Computed values

- pristine Cu(111) against hydroxylated m-ZrO₂(-111) carrying 4.5 μ-OH per nm², initial uptake of HfCl4 after the inhibitor pyridine (100 Pa; a full layer wherever it stays), precursor at 10 Pa: transition-state theory on r2SCAN+rVV10 (no better than guessing on published processes) (remark: this method missed its lab check on sticking probabilities; first steps on ideal surfaces, not a film's selectivity; the limits are for a further step that takes 1 s or no time; this approach missed its lab check on selectivity; uptake on Cu(111) is rough; uptake on ZrO2 may be too high) lower bound on log10 of the ratio of uptake rates, Cu(111) to ZrO₂, at 150 °C -20.7, lower bound on log10 of the ratio of uptake rates, Cu(111) to ZrO₂, at 250 °C -19.8, lower bound on log10 of the ratio of uptake rates, Cu(111) to ZrO₂, at 350 °C -7.2, upper limit of the common logarithm of the uptake rate on Cu(111) divided by that on ZrO₂, 150 °C -10.7, upper limit of the common logarithm of the uptake rate on Cu(111) divided by that on ZrO₂, 250 °C -9.4, upper limit of the common logarithm of the uptake rate on Cu(111) divided by that on ZrO₂, 350 °C 0.0